{"compound": "Al3Sc", "space_group": "Pm-3m", "system": "Cr on Al's site", "method": "GGA-PBEsol", "remark": "not checked against measurements", "formation energy relative to that of Cr's most stable site (extreme Al-rich limit, where a native defect costs no energy) [eV]": 1.53, "formation energy relative to that of Cr's most stable site (extreme Sc-rich limit, where a native defect costs no energy) [eV]": 0.00, "formation energy relative to that of Cr's most stable site (chemical potentials midway between their two extremes) [eV]": 0.00}